Computed values

- Nb-W-Mo compound NbW2Mo4 (#107), (100) facet, 4.7 Å film: GGA-PBEsol workfunction 4.05 eV
- Ti3Nb3Ge2Si(10-10) surface (#189), 17.7 Å film: r²SCAN workfunction 4.11 eV
- Rh-Pt-Pd-Ga compound RhPtPd2Ga2 (#26), (110) facet, 10.8 Å film: HSE workfunction 4.66 eV
- Mg-La-Pd-In compound Mg3La3PdIn2, (10-10)-oriented film, about 13 Å thick (on the ordered crystal's own axes), with Sn for the outermost In: MS0 workfunction 2.95 eV
- Ir-Co-Zn compound Ir2CoZn, (110)-oriented film, about 8 Å thick, with Fe for the outermost Co: GGA-PBEsol workfunction 5.14 eV
- Mn-Ni compound MnNi5 (#189), (10-10) facet, 14.8 Å film: GGA-PBEsol workfunction 4.63 eV
- AgF2 (silver fluoride), (010)-oriented film, about 11 Å thick, with I for the outermost F: OFR2 workfunction 4.96 eV
- Sc-Ag-Ga compound ScAgGa, (100)-oriented film, about 9 Å thick ({11-20} on the underlying hexagonal axes), with Pd for the outermost Ag: HSE03 workfunction 4.33 eV
- Sr-In-Bi compound SrIn2Bi, (100)-oriented film, about 10 Å thick (on the ordered crystal's own axes), with Al for the outermost In: GGA-PBEsol workfunction 3.97 eV
- Ca-Mg-Y compound Ca5Mg4Y (#123), (101) facet, 15.2 Å film: HSE workfunction 3.06 eV
- Co-Pt-Cu-Al compound CoPtCuAl5 (#99), (110) facet, 8.0 Å film: HSE (remark: doubtful) workfunction 4.72 eV
- Ru3Al2B2 (ruthenium aluminum boride) (#65), (100) facet, 4.5 Å film: HSE workfunction 4.49 eV
- Ag-Cu compound AgCu (#65), (001) facet, 9.6 Å film: GGA-PBEsol workfunction 4.28 eV
- V2Fe3Si (vanadium iron silicide) (#194), (10-10) facet, 8.0 Å film: r2SCAN+rVV10 (remark: doubtful) workfunction 4.60 eV
- Zr-Pt-Zn-In compound ZrPtZnIn, (110)-oriented film, about 9 Å thick, with Sn for the outermost In: HSEsol (remark: doubtful: this k-mesh is coarse for a metal) workfunction 4.26 eV
- Ni2Si (Pmmn), (010) surface, 3.8 Å film: GGA-PBEsol workfunction 5.04 eV [expt.: Ni2Si (Pnma): work function = 4.79 eV (polycrystal)]
- Cs2PdAuO4 (cesium palladium gold oxide) (#38), (010) facet, 5.2 Å film: HSE workfunction 3.53 eV
- Pt4S2Se3Te3 (#8), 2D sheet, 2 layers: r²SCAN (remark: doubtful) workfunction 4.22 eV
- Th-Pt-Al compound ThPtAl (#189), (10-10) facet, 6.2 Å film: HSE workfunction 2.86 eV
- Y4InSe3 (I4/mmm), (100) surface, 11.6 Å film: r²SCAN workfunction 3.26 eV
- Cu2FeAlO4 (copper iron aluminum oxide) (#164), (10-10) facet, 12.2 Å film: GGA-PBEsol (remark: doubtful: the run may have ended in a false, metastable or unconverged electronic or spin state) workfunction 4.58 eV
- MnRhTe (manganese rhodium telluride) (#216), (110) facet, 6.4 Å film: GGA-PBEsol workfunction 4.42 eV
- perovskite NaOsO3(001) surface, 10.6 Å film: HSE workfunction 4.77 eV
- BaAg2AlSe4 (barium silver aluminum selenide) (#23), (010) facet, 10.7 Å film: r2SCAN+SOC workfunction 5.78 eV